Simulation summary

PBE predicts that BaCaAs (I4/mmm, no. 139) has a formation energy of -0.75 eV per atom.
r2SCAN gives Cs2TaNbO6 (Pmm2) (-2.4% biaxial strain in the (001) plane) a calculated smallest direct gap of 2.902 eV.